Calculated properties

compound & case & method & remark & result \\
\hline
Cl-covered Si(001)-2×1 & reaction GeH2(g) + Cl* → GeH2Cl* (insertion in a surface bond) at a surface Si atom, 2.36 nm² cell & ωB97M-V//r²SCAN+rVV10 & not checked against measurements & activation barrier (from the adsorbed state) 0.13 eV; transition-state energy (relative to the separated reactants) -0.25 eV; reverse barrier 1.47 eV; overall barrier (largest rise from any state to a later one) 0.13 eV \\
amorphous Si3N4 surface with 4.3 NH2 nm⁻² and 4.3 NH nm⁻² & reaction HCOOH → O2CH* + H* (by O-H scission, opening one of the surface's Si-N bonds), surface cell area 1.16 nm² & rev-vdW-DF2//r²SCAN+rVV10 & r2SCAN+rVV10 missed its lab check on barriers; its edge-sharing tetrahedra may be unusually reactive; one patch of a glass that a learned potential made; the saddle may be that of another motion; the slab has a lower form & activation barrier (from the adsorbed state) 0.36 eV; transition-state energy (relative to the separated reactants) -0.58 eV; largest barrier from a minimum on the path itself 0.43 eV \\
hydroxylated α-cristobalite SiO2(101) with 4.9 single silanols per nm² & reaction O-HfI3* + H2O + H2O → O-HfI2(OH)* + HI + H2O (co-reactant's ligand exchange; following O-H* + HfI4 → O-HfI3* + HI; the grafted Hf is bonded to one O and one OH of the surface), 1.63 nm² supercell & HSE06-D3(BJ)//r²SCAN+rVV10 & r2SCAN+rVV10 missed its lab check on barriers; the saddle covers only part of the step; the saddle may be that of another motion & activation barrier (from the adsorbed state) 1.04 eV; transition-state energy (relative to the separated reactants) -0.70 eV; overall barrier (largest rise from any state to a later one, desorption included) 1.98 eV \\
otherwise H-covered Si0.5Ge0.5(001)-2×1 & reaction Ge2H6(g) → GeH3* + GeH3* (dissociative adsorption) at the two atoms of one dimer (bare Si and bare Si), 2.46 nm² cell & ωB97M-V//r²SCAN+rVV10 & r2SCAN+rVV10 missed its lab check on barriers; a lower path may exist; one random arrangement of the alloy & activation barrier (from the adsorbed state) 0.63 eV; transition-state energy (relative to the separated reactants) 0.00 eV; reverse barrier 2.77 eV; overall barrier (largest rise from any state to a later one) 0.63 eV \\
bare TiN(100) & reaction butanal → C4H7O* + H* (by C-H scission, on the surface's metal atoms), 1.16 nm² cell & optB88-vdW//r²SCAN+rVV10 & r2SCAN+rVV10 missed its lab check on barriers & activation barrier (from the adsorbed state) 1.06 eV; transition-state energy (relative to the separated reactants) -0.33 eV \\
bare Ge(001)-2×1 surface & reaction AsH2C(CH3)3(g) → AsHC(CH3)3* + H* (dissociative adsorption) at neighbouring atoms of two dimers in one row (bare Ge and bare Ge), 2.56 nm² supercell & r²SCAN+rVV10 & this method missed its lab check on barriers & activation barrier (from the adsorbed state) 0.58 eV; transition-state energy (relative to the separated reactants) -0.72 eV; reverse barrier 0.92 eV \\
Mo(110) with 0.9×10¹⁴ F/cm² on its terrace & etch step *MoOF2 + *F → MoOF3(g) (the Mo is an adatom, and takes F from the terrace), 1.12 nm² supercell & r²SCAN+rVV10 & not checked against measurements & activation barrier 0.53 eV \\
hydroxylated HfO2 (monoclinic) (-111), 2.3 terminal + 2.3 bridging OH/nm^2 & reaction O-H* + Ta(NtBu)(NEt2)3 → O-Ta(NtBu)(NEt2)2* + HNEt2 (first ligand exchange), 1.31 nm² supercell & rev-vdW-DF2//r²SCAN+rVV10 & r2SCAN+rVV10 missed its lab check on barriers & activation barrier (from the adsorbed state) 0.18 eV; transition-state energy (relative to the separated reactants) -1.23 eV; reverse barrier (from the adsorbed products) 0.25 eV; overall barrier (largest rise from any state to a later one, desorption included) 1.03 eV \\